| formula | space group | system | method | remark | result |
|---|---|---|---|---|---|
| Ge$_{2}$PBr | - | two-dimensional structure | PBEsol | doubtful | reciprocal of the direction-averaged inverse hole effective mass 0.430 mₑ |
| Mo$_{3}$S$_{5}$Te | - | two-dimensional structure | PBE | - | reciprocal of the direction-averaged inverse hole effective mass 0.926 mₑ |
| BeHgZn₂Te₄ | C2 | +1.6% biaxial strain in the (001) plane | PBE+D3(BJ) | doubtful: the cell isn't fully relaxed | reciprocal of the direction-averaged inverse hole effective mass 0.188 mₑ; elastic strain energy 4.473 meV/atom; average in-plane stress (σ$_{xx}$ + σ$_{yy}$)/2 (tensile > 0) 1.331 GPa |
| Ga3PAs2 | P3m1 | -1% uniaxial strain along [1-100] | PBEsol | - | reciprocal of the direction-averaged inverse hole effective mass 0.142 mₑ; elastic strain energy 0.900 meV/atom; uniaxial stress σ (positive in tension) -1.227 GPa |